Compound  Space group  Case  Method  Result
fcc platinum  -  -  DFT (PBEsol)  average DOS within approximately ±0.2 eV of the Fermi level 1.787 states/eV per atom; average v_F 4.305 10⁵ m/s
Pt4Se5Te3  P3m1  neutral Pt-on-Te antisite (site 2 of 3), 36-atom cell  DFT (PBE)  average DOS within approximately ±0.4 eV of the Fermi level 0.307 states/eV per atom